Simulation summary

At the GW (G0W0@r²SCAN) level, Al2Ga3As4Sb in C2 shows a theoretical band gap of 1.51 eV.

According to GGA-PBEsol, a substitutional Cd impurity at the Cu site in Cu2AgO4 in C2/c (1 in 8) has a substitution energy of 0.33 eV.

According to r²SCAN, CsKCd2P2 in P-3m1 has a theoretical smallest direct gap of 0.703 eV.

According to GGA-PBEsol, the Sc5SiS4(110) surface in I4/m (11.6 Å film) has a theoretical band gap of 0.00 eV.

At the GGA-PBEsol level, the neutral H vacancy (12-fold site) in CdBa2H6 in I4/mmm (45-atom cell) shows a net spin moment of the cell of 0.984 μB and a largest spin moment on one atom of 0.029 μB.

At the r²SCAN level, the neutral C vacancy in epsilon carbide (Fe3C) (24-atom cell) shows a mean outward shift of the defect site's first shell of neighbours of -0.075 Å and a largest shift of a host atom of 0.079 Å.

According to GGA-PBEsol, a substitutional Si impurity at the P site (site 1 of 2) in Sn2Mg2P3As in C2 (1 in 12) (remark: doubtful) has a net spin moment of the cell of 0.111 μB and a largest spin moment on one atom of 0.035 μB.

At the r²SCAN level, monoclinic CoSb2 shows a volume of 20.0 Å³ per atom.